DFT results

Calculations on Zn3AuRh2 (space group Cmmm) with r2SCAN meta-GGA yield a N(E_F) including spin-orbit coupling of 0.17 per eV per atom.